Compound & Symmetry & Case & Method & Remark & Result \\
\hline
HfCs2BrCl4I & I4mm, #107 & - & vdW-DF-cx & - & V/N 33.9 Å3/atom \\
AgCs3F4 (100) & Immm, #71 & 4.0 Å film & r2SCAN+rVV10 & - & E_surf 0.28 J/m^2 \\
AlYLaMg & F-43m, #216 & - & DFT (PBEsol) & - & elastic stiffness constant C44 52.43 GPa; ν (Hill average) 0.240; longitudinal wave speed cL in a polycrystal 4.576 km s⁻¹; transverse sound velocity vt of the polycrystalline aggregate 2.675 km s⁻¹; Debye temperature from elastic wave velocities 298.1 K \\
CoTiSi & P-62m, #189 & Au_Si defect (next to 6 Co and 3 Ti), 11.1% Au & r2SCAN meta-GGA & - & lattice parameter a 5.963 Å; c-axis length 3.798 Å; average distance from the impurity site to the 9 nearest atoms 2.549 Å; relative change in mean atomic volume 2.265 % \\
AlHf4C2Te (11-20) & P-6m2, #187 & 6.7 Å film & HSE06 hybrid DFT & - & work function φ 3.63 eV \\
Ga3In2PAs4 & Imm2, #44 & - & r2SCAN meta-GGA & - & CBM effective mass 0.04 m₀ \\
Mn3B2 (101) & P4/mbm, #127 & 3.8 Å film & r2SCAN meta-GGA & - & net magnetization 1.48 μ_B/atom \\
ScNi2Sb & P63/mmc & (10-10) surface, 10.9 Å film & DFT-LDA & doubtful: it includes the strain energy of another functional's geometry & E_surf 2.03 J/m^2 \\
CoMgLi2N2 & R3m, #160 & - & HSE06 hybrid DFT & not the ground state & V/N 9.8 Å3/atom \\
Fe3Mg2P & R-3m, #166 & Zn_Fe defect, 1 in 12 & PBEsol+SOC & not the ground state & density of states within about 0.4 eV of the Fermi energy 0.768 states/eV per atom; total spin magnetic moment of the cell 18.36 μ_B; highest spin magnetic moment among all atomic sites 1.872 μ_B; magnitude of the largest atomic orbital magnetic moment 0.054 μ_B \\
WTaSe2Te2 & P3m1, #156 & - & optB88-vdW & - & density of states within about 0.4 eV of the Fermi energy 0.410 states/eV per atom \\
SiO2 & P6322 & Re substituting for Si, 8.33% Re & r2SCAN meta-GGA & - & total spin magnetic moment of the cell 1 μ_B \\
TaSr2O4 & I4/mmm, #139 & - & DFT (PBEsol) & - & elastic stiffness constant C33 255.2 GPa; elastic stiffness constant C44 52.01 GPa; ν (Hill average) 0.303; longitudinal wave speed cL in a polycrystal 5.782 km s⁻¹; transverse sound velocity vt of the polycrystalline aggregate 3.074 km s⁻¹; Debye temperature from elastic wave velocities 420.9 K \\
ZnAcPO & R-3m, #166 & O_i^× defect, 32-atom cell & DFT (PBEsol) & - & computed largest gap near EF 0.773 eV; computed energy gap between occupied and unoccupied states 0.773 eV \\
Al2V2B & Amm2, #38 & - & r2SCAN meta-GGA & - & density of states within about 0.4 eV of the Fermi energy 0.562 states/eV per atom \\
Ru2TaMg & Fm-3m, #225 & - & r2SCAN meta-GGA & - & lattice parameter a 6.224 Å; theoretical density 11.22 g/cm³; average nearest-neighbor distance ⟨dNN⟩ 2.695 Å; minimum interatomic distance 2.695 Å \\
Al2V3Ti5N6 & P3m1, #156 & - & HSE06 hybrid DFT & - & density of states within about 0.4 eV of the Fermi energy 0.337 states/eV per atom \\
GaCo3Mg2 & - & (10-10)-oriented film, about 8 Å thick (on the ordered crystal's own axes), with Fe for the outermost Co & DFT (PBEsol) & - & density of states within about 0.2 eV of the Fermi energy 0.880 states/eV per atom; spin polarization near EF -42.60 %; highest spin magnetic moment among all atomic sites 2.393 μ_B \\
MoTa3 & Immm, #71 & V_Mo^× defect, 36-atom cell, Ta-rich & DFT (PBEsol) & - & E_f 3.00 eV \\
Ni8Ta5 & R-3m, #166 & - & EAM (force field) & without LO-TO splitting & top zone-centre optical mode 366 1/cm \\
Mo3PbO8 & Immm & - & r2SCAN meta-GGA & - & theoretical density 6.869 g/cm³; average nearest-neighbor distance ⟨dNN⟩ 2.000 Å; lattice parameter a 6.527 Å; lattice parameter b 6.675 Å; c-axis length 6.914 Å; average distance from Pb to its 6 nearest neighbors 2.342 Å \\
ZnCdO2 & Cmmm, #65 & In_Cd defect, 1 in 8 & GAM & - & computed largest gap near EF 0.424 eV; computed energy gap between occupied and unoccupied states 0.000 eV \\
C54 Al2Ru & - & Co_Al defect, 1 in 16 & DFT (PBEsol) & - & total spin magnetic moment of the cell 2 μ_B; highest spin magnetic moment among all atomic sites 1.347 μ_B \\
TlRbS (110) & C2/m, #12 & 12.6 Å film & PET-OMat-S+D3(BJ) (machine-learned potential) & - & E_surf 0.27 J/m^2 \\
Co2TiSi & - & (110)-oriented film, about 8 Å thick & DFT (PBEsol) & - & computed energy gap 0.00 eV \\
NiHf2P (010) & P2_1/m, #11 & 3.6 Å film & HSE06 hybrid DFT & - & density of states within about 0.2 eV of the Fermi energy 0.768 states/eV per atom \\
rubidium pentafluoroantimonate(III) & Cmcm, #63 & (001) surface, 10.2 Å film & HISS+SOC & - & electron affinity 1.38 eV \\
Si4C & C2, #5 & As_Si defect (site 4 of 5), 1 in 32 & r2SCAN+D4+SOC & - & ΔE_sub 1.51 eV \\
GaCo4La & P-6m2, #187 & Cd_Ga defect, 1 in 6 & DFT (PBEsol) & - & density of states within about 0.4 eV of the Fermi energy 1.200 states/eV per atom; spin polarization near EF -56.33 %; total spin magnetic moment of the cell 24.72 μ_B; highest spin magnetic moment among all atomic sites 1.410 μ_B \\
Cd6HgMgS4Se4 & Pm, #6 & - & DFT (PBEsol) & - & V/N 26.1 Å3/atom \\
AgBaF6 (11-20) & R-3m, #166 & 11.3 Å film & DFT (PBEsol) & - & E_surf 0.15 J/m^2 \\
Al3ZnTi2 & - & (100)-oriented film, about 8 Å thick (on the ordered crystal's own axes) & DFT (PBEsol) & - & density of states within about 0.2 eV of the Fermi energy 0.642 states/eV per atom \\